First-principles data

Compound, Space group, System, Theory, Remark, Result
ordered Ga₀.₇₅Al₀.₂₅N(112̄0), R3m, film thickness 7.9 Å, r2SCAN, -, electron affinity 3.73 eV
RuRh₃, Pm3̄m, -, HSE06, -, density of states within about 0.4 eV of the Fermi level 0.928 states/eV per atom
Sc₂In₃Ga₃N₈, Cm, "Vac_{Ga}[0] (site 1 of 3), 32-atom supercell, referenced to the pure elements", MACE-MPA-0 (machine-learned potential), "doubtful: the cell, or its vacuum, may be too small for this result", formation energy 4.84 eV
La₂Pt₆PdB, R3̄m, "Y_{La}, site fraction 1/8", r2SCAN, -, lattice constant a 5.607 Å; lattice constant c 20.55 Å; mean distance from the doped site to its 6 nearest neighbours 3.004 Å; change in volume per atom -0.573 %
α-quartz SiO₂, P3₂21, "Re_{Si}, site fraction 1/9", LDA, "doubtful: differences from other cells or methods may come from unequal k-meshes, smearings or other settings", largest spin moment on one atom 0.736 μB
InAl6Sb7, R3m, "Hg substituting for In, 1 in 4", r2SCAN+D3(BJ)-ATM, "doubtful: the moment doesn't fit the electron count, so bands are partly filled on this k-mesh", theoretical widest gap near the Fermi level 0.811 eV; theoretical gap between filled and empty levels 0.000 eV
Zn₃S₂Se, Cmc2₁, "In_{Zn} (site 3 of 3), 16.7% In substitution", BLYP, doubtful, net spin moment of the cell 0.306 μB; largest spin moment on one atom 0.078 μB
CrAlSe₃, P2₁/m, "sheet, N = 2 layers", r2SCAN+rVV10, -, cleavage energy 0.24 J/m2
ScAg₅, P4/mmm, "Cd_{Ag} (next to 10 Ag), site fraction 1/20", MACE-MPA-0 (machine-learned potential), -, substitution energy -0.22 eV
Pt₂PdSi₄(112̄0), R3̄m, film thickness 9.6 Å, GAM, -, theoretical band gap 0.00 eV
InSbS, C2/m, "sheet, 1 monolayer", rVV10, -, ionization energy 5.47 eV
ScRu₆P₄, P6̄m2, "Vac_{Ru}[0] (11-fold site), 33-site supercell", r2SCAN+SOC, -, density of states within about 0.4 eV of the Fermi level 0.482 states/eV per atom